Calculated properties

1. VSnSe$_4$ (vanadium tin selenide) (space group P$\bar{3}$m1, trigonal): DFT-LDA volume per atom 22.1 A^3/atom
2. Hf2NS (space group P4/mmm): DFT (PBEsol) density of electronic states g(E) within roughly 0.2 eV on either side of the Fermi level 0.513 states/eV per atom, mean Fermi speed 8.109 10⁵ m/s
3. PbCdSeTe (space group R3m, rhombohedral): r2SCAN meta-GGA electron effective mass m* 0.18 m0
4. GaAl3As4 (space group Amm2), +3% uniaxial strain along [100], other dimensions held: DFT (PBEsol) (remark: without LO-TO splitting) ω$_{max}$(Γ) 364 cm-1
5. Ni2CsSe2 (space group I4/mmm): DFT (PBE) volume per atom 23.5 A^3/atom
6. SiO2 (space group P6222), +0.75% uniaxial strain along [1-100]: r2SCAN+D3(BJ) electron effective mass m* 0.52 m0; vs experimental value: SiO2 (amorphous): electron mass 0.5 m_e (film, tunnelling effective mass, thermally grown thin oxide, Fowler-Nordheim tunnelling)
7. GaInO$_3$ (gallium indium oxide) (space group R3c, rhombohedral): DFT (PBE) electron effective mass m* 0.17 m0
8. BaCl$_2$ (barium chloride) (space group P$\bar{3}$m1, trigonal): GW (G₀W₀@PBE) theoretical electronic band gap 7.30 eV
9. O3Br, sheet: DFT (PBE) (remark: doubtful) lattice parameter a 9.467 angstrom
10. NaBaF$_3$ (sodium barium fluoride) (space group Pm$\bar{3}$m, cubic): WC harmonic mean of the directional hole effective masses 2.019 m0
11. Ag$_2$GeO$_3$ (space group Cmc2$_1$, orthorhombic): DFT-LDA (remark: doubtful) density of electronic states g(E) within roughly 0.4 eV on either side of the Fermi level 0.071 states/eV per atom
12. Sr$_3$Mn$_2$O$_6$ (strontium manganese oxide) (space group R$\bar{3}$c, rhombohedral): PBE+U magnetic moment per atom 0.18 Bohr magnetons per atom